Compound & Symmetry & Case & Functional & Result \\
\hline
InGaZnO4 & P2/m, monoclinic & defect pair of Mg replacing Zn and an interstitial H atom, Ga and Zn ordered in rows, charge +1, C1 symmetry, local vibrational mode: the highest of 3, mainly a stretch of O-H & r²SCAN & proportion of the vibrational mode's kinetic energy localised on the hydrogen of the defect 0.95; normalized kinetic energy distribution (KED) weight in the mode for a neighboring O atom 0.97 Å away from the defect's H 0.05 \\
α-quartz SiO2 & P3221 & C on O's site next to C on Si's site, charge +2, C1 symmetry, local vibrational mode: the 2nd highest of 4, mainly a stretch of O-C & r²SCAN & mode kinetic energy fraction on the second of the defect's two C atoms 0.56; normalized kinetic energy distribution (KED) weight in the mode for a neighboring O atom 1.25 Å away from the defect's C 0.40; polar angle θ of the displacement relative to c (other C of the two in the defect) 58 degrees \\